DFT results

LAK + Landauer transport predicts that the bcc Mo(110) / about 5 Å of melt-quenched TiN / bcc Mo(110) junction (the lowest in energy of 3 small samples, listed from the bottom up, close-packed rows parallel) (remark: the same calculation in r2SCAN missed its lab check on sharp joins of pure metals; a learned potential made the glass; the film has reacted with the leads) has a RA product of 2.39 fΩ m², an electron reflection coefficient R (mean) of 72.8 % and an area-normalized Landauer conductance of 0.3041 ×10¹⁵ S/m².

DFT-r2SCAN gives a pair made of B at a substitutional site and Au at a substitutional site in diamond cubic Si (charge +1, C3v symmetry) a mean B–Si distance over 3 neighbors of the defect B atom in a 64-site cell with one k-point of 2.060 Å and a total magnetic moment (spin contribution) of 1 μB.

DFT-PBEsol predicts that Cl_O in an amorphous-HfO2 stack between W(110) electrodes carrying 6.2×10¹⁴ additional O per cm² (1.6 Å from the electrode's outer plane at interface 1, at a site bonded to 1 Hf + 2 W, 8.8×10¹³ per cm²) (remark: one site in one model; includes a wider rearrangement of the stack; not checked against measurements) has a defect formation energy, EF set by the metal electrode, μ from the total energies of the Cl2 and O2 molecules of 4.29 eV.

LAK on r²SCAN geometries predicts that an O atom (bonded to 2 In and 1 Ga; to 2 In, 1 Ga and 1 Zn without the defect; 2.92 Å from the defect) at an O vacancy (charge 0; the missing O was bonded to 3 In; nearest metals In at 1.7 Å, In at 2.1 Å, In at 2.4 Å, Ga at 2.9 Å and Ga at 3.5 Å) in amorphous InGaZnO4 quenched at 3 K/ps (remark: such values missed their lab check; a learned potential made the glass) has a C_Q (e²qQ/h) of ¹⁷O of 3.16 MHz.

r²SCAN+rVV10 predicts that the band of the torsion of OH bonded to Si (mixed with the symmetric N-C stretch of CH3 bonded to N; the 2nd highest in wavenumber of 3 such; one mode per cell) at the reacting site after the step O-H* + SiMe2(NMe2)2 → O-SiMe(NMe2)2* + CH4 on alpha-cristobalite SiO2 (101) surface carrying 4.9 × 10¹⁴ single silanols/cm² (1.6 nm² cell) (remark: the product may have lower forms) has a participation of the named motion in the band of 29 %.

r²SCAN ΔSCF gives a Zn atom (neighbours O at 1.96, 1.96 and 1.98 Å; H at 1.65 Å; nearest metal Ga at 3.03 Å; 1.65 Å from the defect) at an O vacancy holding one H (charge -1; as H on metal; the missing O was bonded to 1 In, 1 Ga and 1 Zn; nearest metals Ga at 1.4 Å, In at 1.8 Å, Zn at 2.2 Å, In at 3.2 Å and Zn at 3.3 Å) in amorphous In-Ga-Zn-O (In:Ga:Zn = 4:2:3) (remark: not checked against measurements; a learned potential made the glass; it may ionize in a larger cell; metals trap two of the electrons, and in HSE06 such forms are almost never as stable as charge +1; without the cell's charged background, about 0.2 eV higher per unit of positive charge) a Zn 2p core-level binding energy shift relative to the Zn average in the defect-free film of -0.19 eV.

rev-vdW-DF2 gives the surface reaction CH2C(C)C(C)CO_ads → CH2C(C)CC_ads + CO_ads over Ru(0001) a transition-state C–C bond length for the bond being broken of 2.05 Å, an imaginary frequency of the transition state (magnitude, rigid slab) of 390 1/cm, a Bader charge on the adsorbate in the transition state (net) of -1.40 e and a zero-point energy contribution to the forward activation barrier of -0.08 eV.

r²SCAN on r²SCAN+rVV10 geometries gives the reaction Si-O + H2 → Si-H + H-O of one molecule with one Si-O bond in carbon-doped oxide (SiCOH) with two CH3 for every three Si (amorphous Si27C18O45H54 model) (at one 1.63 Å bond picked for a low transition state, with the attacked Si bonded to 3 O and 1 C, and the leaving O to 2 Si at an angle of 134° to the bond) (remark: barely checked against measurements; the glass is a bond-switching model; probably about 0.2 eV too low, to judge by coupled cluster on molecules) a TS energy (relative to the isolated molecule and bare glass) of 2.50 eV and an activation energy relative to the molecule's lowest-energy state next to the bond of 2.37 eV.

CCSD(T)//ωB97X-D3(BJ) gives the gas-phase dissociative electron attachment e⁻ + SiH2(NHMe2) → SiH(NHMe2) + H⁻ (remark: not checked against measurements) a thermodynamic threshold energy at 0 K of 2.62 eV.

LAK on r²SCAN geometries predicts that an O atom (bonded to 3 In; 2.53 Å from the defect) at an O vacancy holding two H (charge +2; as one H on metal and a hydroxyl; the missing O was bonded to 3 In; nearest metals In at 1.8 Å, In at 2.3 Å, In at 2.3 Å, In at 3.2 Å and In at 3.6 Å) in amorphous In-Ga-Zn-O (In:Ga:Zn = 10:1:1) (remark: such values missed their lab check; a learned potential made the glass) has a C_Q (e²qQ/h) of ¹⁷O of 2.99 MHz.

PBEsol ΔSCF on r²SCAN+rVV10 geometries predicts that a surface Hf atom (bonded to 6 O, and to O of the adsorbate; 1.6 Å below the adsorbate-free surface's top heavy atom) beside the adsorbed product of the step O-H* + O-Hf(OH)3* → (O)2Hf(OH)2* + H2O (earlier: HfCl4 binds at O-H and loses Cl as HCl, then H2O replaces the grafted group's Cl with OH, releasing HCl (three times)) on surface-hydroxylated m-HfO2(-111) (2.3 OH_t and 2.3 OH_br per nm²) (coverage 0.76 per nm²) (remark: its lab check passed, but had no case like this; its calibration, in a metal, may not carry over; the product may have lower forms; less sure for a transition metal in a compound) has a Hf 4f7/2 binding energy (referenced to the vacuum level of the adsorbate-free surface, calibrated to one measured line) of 21.25 eV.

ωB97X-D3(BJ) predicts that the metathesis reaction RhH(CO)4 + AlCl3 → RhCl(CO)4 + AlHCl2 in the gas phase has a first reactant's reacting Rh–H bond length of 1.58 Å, a Rh-H Mayer BO (reacting bond, reactant 1) of 0.78, a q_Hirshfeld(Rh) in the first reactant of 0.16 e, a d(Al–Cl) of the reacting bond in the second reactant of 2.07 Å, an Al–Cl Mayer bond order in the second reactant (reacting bond) of 1.27 and a net atomic charge of Al in the second reactant from Hirshfeld analysis of 0.54 e.

unimolecular rate theory on ωB97M(2)//PBE0-D3(BJ) gives gaseous WOF (10 Pa in 100 Pa of N2) (remark: the same calculation in ωB97M-V missed its lab check on main-group rates; spin-orbit coupling is treated only roughly; a ground state's spin is unsure) a log10 of an upper bound on the total one-step unimolecular decomposition rate in s⁻¹ at 100 °C of -68.8, a log10 of an upper bound on the total one-step unimolecular decomposition rate in s⁻¹ at 200 °C of -52.2, a log10 of an upper bound on the total one-step unimolecular decomposition rate in s⁻¹ at 300 °C of -41.5 and a log10 of an upper bound on the total one-step unimolecular decomposition rate in s⁻¹ at 400 °C of -33.9.

transition-state theory on rev-vdW-DF2//r²SCAN+rVV10 predicts that the reaction O-H* + MoCl5 → O-MoCl4* + HCl at a full inhibitor layer of acetic acid (bound by AcOH + OH* → C2H3O2* + H2O; 5.6 per nm²), less one molecule per cell, on Cu2O(100) with 5.6 bridging OH per nm² (a model of copper's native oxide) (1.43 nm² cell, gas at 10 Pa) (remark: not checked against measurements; an unconfirmed saddle; with estimated vibrations) has an Arrhenius activation energy for reaction from the adsorbed state (400 °C) of 1.09 eV, a base-10 logarithm of the unimolecular rate constant from the adsorbed state in s⁻¹ at 400 °C of 5.1 and a log10 of the reaction probability per impingement at T = 400 °C of -7.1.

DFT-r2SCAN predicts that a Zn atom (bonded to 4 O; 2.34 Å from the defect) at interstitial H (charge +1; as a hydroxyl; nearest metals Zn at 2.3 Å, Zn at 2.4 Å, Zn at 2.4 Å, Zn at 2.5 Å and Zn at 2.9 Å) in amorphous InZnO_x (In/Zn = 1/5) (remark: not checked against measurements; a learned potential made the glass; includes a lasting rearrangement of the glass; without the cell's charged background, about 0.2 eV higher per unit of positive charge; with the core hole its sign may differ) has an initial-state zinc 1s core-electron binding energy minus its mean value in the film without defects of -0.13 eV and a Zn 1s BE shift (initial state only, same atom, defective minus pristine) of 0.12 eV.

DFT-PBEsol gives Hf0.5Zr0.5O2:Zn (Pca2₁, 3.12% cation-site substitution, 1.56% of O sites vacant for charge balance) (stress-free, one quasi-random Zr16Hf15ZnO63 cell, uniform polarization reversal with oxygen crossing the cation planes, through Pbcm) (remark: not checked against measurements) a transition-state energy for polarization switching, relative to the initial polar state of 143.7 meV per formula unit, an E_reversed − E_initial (dopants fixed in place) of 0.6 meV per formula unit and a Ps along c (ΔP/2) of 66.3 μC/cm2.

ωB97X-D3(BJ) gives gaseous CoCp(CO)(PH3)⁺ (doublet, cation of: carbonyl(cyclopentadienyl)(phosphine)cobalt) a Hirshfeld spin population on the carbonyl ligand of 0.01 and a Hirshfeld spin population summed over the atoms of the phosphine ligand of 0.01.

DFT-HSE06 predicts that a N atom occupying an O lattice site in HfO4Si (I41/amd) (charge 0, spin 1/2, about Cs symmetry, nucleus: Si with 3 O at 1.62 Å and 1 N at 1.71 Å, 1.71 Å from the atom with the most spin) (remark: the isotropic part lacks core polarization) has an isotropic hyperfine constant a(²⁹Si) of 34.3 MHz and a ²⁹Si anisotropic HFCC A_aniso (A∥ = A_iso + 2A_aniso) of 1.06 MHz.

LAK + defect scattering theory gives a W atom occupying an Al lattice site in Al3Ti (I4/mmm) (the 4d Al site, D022 structure) (remark: not checked against measurements) an orientationally averaged specific residual resistivity (dilute limit) of 43.3 μΩ cm per at.%.

r²SCAN+rVV10 gives a free-standing (01-11) film of 2 cation layers cut from hexagonal (P-3m1) La2O3 (indexed on a 3.9 × 3.9 × 6.1 Å cell, bare) (remark: not checked against measurements) a surface stress component parallel to the 3.93 Å lattice vector (positive = tensile) of 1.79 N/m, a surface stress f⊥ (perpendicular to the 3.93 Å cell edge, positive for tension) of 0.97 N/m and an absolute value of the shear surface stress τxy with x parallel to the 3.93 Å lattice vector of 0.01 N/m.

DFT-r2SCAN predicts that an O atom (bonded to 1 Ga and 3 Zn; to 1 Ga and 2 Zn without the defect; 2.94 Å from the defect) at an O vacancy holding two H (charge +2; as one H on metal and a hydroxyl; the missing O was bonded to 1 Ga and 3 Zn; nearest metals Ga at 1.7 Å, Zn at 2.0 Å, Zn at 2.1 Å, Zn at 2.4 Å and Ga at 3.3 Å) in amorphous In-Ga-Zn-O (In:Ga:Zn = 1:3:6) (remark: not checked against measurements; a learned potential made the glass; includes a lasting rearrangement of the glass; without the cell's charged background, about 0.2 eV higher per unit of positive charge; with the core hole its sign may differ) has an initial-state oxygen 1s core-electron binding energy minus its mean value in the film without defects of 0.24 eV and an O 1s BE shift (initial state only, same atom, defective minus pristine) of 0.96 eV.

ωB97M-V//ωB97X-D3(BJ) gives the gas-phase dissociative electron attachment e⁻ + ScMe2(OH) → ScMe(OH)⁻ + CH3 (remark: not checked against measurements) a thermodynamic threshold energy at 0 K of 2.28 eV.

r²SCAN+rVV10 gives Pca2_1 ZrO2:Al with 6.25% Al on the cation sublattice and 1.56% compensating plus 3.12% uncompensated V_O on the O sublattice (stress-free, one quasi-random Zr30Al2O61 cell) a calculated density of 5.869 g/cm³ and an effective polar phonon frequency of 299 1/cm.

PBE0-D3(BJ) gives gaseous MgCpI a d_Mg-C (central atom-ligand bond) of 2.293 Å, a d_Mg-I (central atom-ligand bond) of 2.549 Å, an IAO atomic charge at the Mg centre of 1.60 e and an atoms-in-molecules (AIM) charge of the central Mg atom of 1.65 e.

HSE06 on r²SCAN+rVV10 geometries predicts that monoclinic (P21/c) ZrO2 with Al on 6.25% of cation sites and F on 3.12% of anion sites (stress-free, one quasi-random Zr30Al2O62F2 cell) (remark: not checked against measurements) has a highest occupied energy level vs. that of the polar Pca2_1 polymorph, aligned on the anions of 0.10 eV and a CBM position referenced to the CBM of the polar Pca21 phase, using anion alignment of -0.25 eV.

r²SCAN+rVV10 predicts that Sc adatom on freestanding h-BN monolayer with a one-ring, six-atom pore, 6 rim atoms each bonded to one H (where it lands, in a periodic sheet of 72 atoms) has a top filled electronic level, measured from the vacuum level on the side where the atom sits of -3.49 eV and a LUMO level, with the atom-side vacuum level as zero of -2.28 eV.

one-shot HSE06 on r²SCAN+rVV10 orbitals and geometries gives a substrate-free ZrO2 film 5 cation layers thick, cut parallel to the (110) plane of the cubic Fm-3m crystal (bare, held to its symmetry) (remark: not checked against measurements; keeps its phase only while its symmetry is held) a specific surface energy (mean of both faces) of 1.52 J/m² and a ΔE vs. bulk monoclinic (P21/c) of 868.0 meV per cation.

DLPNO-CCSD(T)/CBS//B3LYP-D4 plus ωB97M-V/SMD solvation gives the conversion of H2O + Ge(OH)3(OGeF(OH)2) to GeF(OH)3 + Ge(OH)4 in water (undissociated molecules at 1 mol/L in pure water, no explicit solvent) (remark: checked against only a few measurements) a Gibbs free energy change for the reaction at 25 °C of -7.2 kJ mol⁻¹.

PBE0-D3(BJ) predicts that gaseous [Hf(OiPr)4]2 has a smallest Hf-O interatomic distance, central atom to ligand of 1.925 Å, a longest Hf–O distance from central atom to ligand of 2.205 Å, an IAO atomic charge at the Hf centre of 1.55 e, an atoms-in-molecules (AIM) charge of the central Hf atom of 2.71 e and a M–M distance, where M is the central atom of 3.513 Å.

DFT-r2SCAN gives Ta (Im-3m) (in uniaxial strain normal to (110), lateral lattice held) (remark: past the first instability in r2SCAN) a stiffness of the softest long-wavelength acoustic mode at a tensile strain of 9% of 23.9 GPa, a stiffness of the softest long-wavelength acoustic mode at a tensile strain of 12% of 6.4 GPa, a stiffness of the softest long-wavelength acoustic mode at a tensile strain of 18% of 2.5 GPa and a stiffness of the softest long-wavelength acoustic mode at a tensile strain of 27% of -1.5 GPa.

ωB97M-V//ωB97X-D3(BJ) predicts that gaseous Zr(iPr)Cl3 (name: trichloro(isopropyl)zirconium) has a carbon 2p content of the orbital vacated by vertical electron removal of 55 %, a zirconium 4d content of the orbital vacated by vertical electron removal of 19 %, a hydrogen 1s content of the orbital vacated by vertical electron removal of 15 % and a r_rms of the orbital vacated on vertical ionisation of 1.7 Å.

DFT-PBEsol gives Al3Sc (L12, Cu3Au structure type), Σ5 (310)[001] symmetric tilt GB, Cl on Al site (one solute atom per 1.06 nm²) (remark: not checked against measurements) a change in ideal work of separation per segregant atom, Rice-Wang thermodynamic model, segregant at its most favourable site on either fracture surface (negative if embrittling) of -2.26 eV.